formula, symmetry, functional, result
Y5SiBi4, I4/m, r²SCAN+rVV10, elastic constant (C11) 131 GPa; elastic constant (C12) 36.4 GPa; elastic constant (C13) 19.4 GPa; elastic constant (C33) 147 GPa; elastic constant (C44) 18.6 GPa; elastic constant (C66) 35.2 GPa
orthorhombic niobium(V) oxynitride, Fdd2, r²SCAN, electron mass (along b) 0.37 m_e; electron mass (along c) 0.84 m_e; electron mass (along a) 4.4 m_e
triclinic C4H17N8O4PS2, P-1, r²SCAN+rVV10, mean electron effective mass 4.20 electron masses
monoclinic Fe3RhSb8, P2/m, r²SCAN, states at the Fermi level 0.28 per eV per atom
orthorhombic Y6RuCu5, Cmmm, r²SCAN, unscreened plasma energy of free electrons 4.23 eV; least unscreened plasma energy over polarisations 4.07 eV; lowest plasmon 12.07 eV; plasmonic quality −ε1/ε2 at 633 nm 0.17; sunlight absorbed by an opaque piece 41 %; daylight through a 10 nm film 40 %
monoclinic AgPd2O4, C2/m, r²SCAN, "electrons per atom (filled shells, Ag 4d) 9.8; band centre from the Fermi level (filled shells, Ag 4d) -3.40 eV; electrons per atom (filled shells, Pd 4d) 8.1; band centre from the Fermi level (filled shells, Pd 4d) -4.43 eV; electrons per atom (filled shells, O 2p) 4.8; band centre from the Fermi level (filled shells, O 2p) -4.92 eV"
RbKBeBr4, P21/m, r²SCAN+rVV10, nearest neighbours (Be–Br) 2.18 Å; nearest neighbours (K–Br) 3.22 Å; nearest neighbours (Rb–Br) 3.46 Å
orthorhombic CuInZrSeS2, Cmcm, HSE06, computed band gap 1.09 eV
TbPtSi, Pnma, r²SCAN, states at the Fermi level 0.42 per eV per atom
Cs2TlPbBr6, P21/c, r²SCAN+rVV10, states at Fermi level with spin-orbit coupling 0.28 per eV per atom
BaPdSb, P-6m2, r²SCAN+rVV10, quadrupole coupling size (Pd) 92.7 MHz; highest NQR line (Pd) 27.8 MHz; field gradient Vzz (Sb) -15.2 ×10²¹ V/m²; field gradient's asymmetry (Sb) 0.00; quadrupole coupling size (Sb) 199 MHz; highest NQR line (Sb) 59.8 MHz
hexagonal Ta3CrB8, P6/mmm, r²SCAN, permittivity at 633 nm (ε1) -12; permittivity at 633 nm (ε2) 20
rhombohedral Ba6RhPt2Au, R3, r²SCAN, magnetisation 0.010 T; spin polarisation at Fermi level -26 %
whewellite (CaC2O4·H2O), -, HSE06, computed least direct gap 5.32 eV; computed band gap with spin-orbit coupling 5.32 eV
orthorhombic NiHfTe2, Cmce, r²SCAN+rVV10, colour CIELAB (L*) 66; colour CIELAB (a*) 5; colour CIELAB (b*) 3; colour CIELAB (C*) 6
C26H6F4N4S4, P-1, r²SCAN with spin–orbit coupling, valence spin splitting 0.00 meV; valence spin splitting coefficient α 0.00 eV Å; conduction spin splitting 0.00 meV; conduction spin splitting coefficient α 0.00 eV Å